Computed values

According to rev-vdW-DF2, the Cu_Mo defect 1.1 Å beneath the Si-terminated surface of tetragonal MoSi2(112) (remark: metastable, as a structure with a displaced host atom lies lower) has a perpendicular height of copper measured from the outermost atoms of the clean surface of -1.34 angstrom, an off-center displacement of Cu of 0.20 angstrom, a shortest Cu–Si distance of 2.45 angstrom, a net charge on copper (Bader partitioning) of -0.14 e and a maximum relaxation distance of any host atom of 0.31 angstrom. At the rev-vdW-DF2 level, a substitutional Cu impurity at a lattice site 2.2 Å beneath the (111) surface of Rh shows a perpendicular height of copper measured from the outermost atoms of the clean surface of -2.20 angstrom, an off-center displacement of Cu of 0.05 angstrom, a shortest Cu–Rh distance of 2.65 angstrom, a net charge on copper (Bader partitioning) of 0.24 e and a maximum relaxation distance of any host atom of 0.04 angstrom.